First-principles data

formula; space group; method; result; measured
Pb3YbSn2S8; #1; r2SCAN+rVV10; "density 5.91 g/cm³; ΔE vs. competing phases 101 meV/atom; cohesive energy 3.87 eV/atom"; -
InC; #164; r2SCAN+rVV10; "density 4.52 g/cm³; ΔE vs. competing phases 227 meV/atom; cohesive energy 4.95 eV/atom; density of states at the Fermi energy 0.38 per eV per atom"; -
ScMoO3; #148; r2SCAN+U; "density 5.27 g/cm³; ΔE vs. competing phases 22 meV/atom"; -
BaPt2O5; #2; r2SCAN; "density 8.05 g/cm³; ΔE vs. competing phases 43 meV/atom; cohesive energy 4.73 eV/atom"; -
Zr5FeAu2; #62; r2SCAN; "density 9.32 g/cm³; ΔE vs. competing phases 53 meV/atom; cohesive energy 5.33 eV/atom; density of states at the Fermi energy 0.88 per eV per atom"; -
Cu4Mn3FeIn8O20; #6; r2SCAN+U; "density 6.23 g/cm³; ΔE vs. competing phases 53 meV/atom"; -
Si2O3NH; #24; r2SCAN+rVV10; "density 1.95 g/cm³; cohesive energy 5.84 eV/atom"; -
LaMnF6; #11; r2SCAN+U; "density 4.73 g/cm³; ΔE vs. competing phases 35 meV/atom"; -
Sr2Mn2ZnAs2O2; I4/mmm; r2SCAN; "density 5.54 g/cm³; ΔE vs. competing phases 39 meV/atom; cohesive energy 4.13 eV/atom"; -
Ag2SiO3; #19; r2SCAN; "density 6.01 g/cm³; ΔE vs. competing phases 13 meV/atom; cohesive energy 4.71 eV/atom"; density = 6070 kg/m³ (orthorhombic)
W4Zn3; #11; r2SCAN; "density 14.58 g/cm³; ΔE vs. competing phases 18 meV/atom; cohesive energy 5.17 eV/atom; density of states at the Fermi energy 0.32 per eV per atom"; -
InRuO4; #13; r2SCAN; "density 6.65 g/cm³; ΔE vs. competing phases -2 meV/atom; cohesive energy 4.72 eV/atom"; -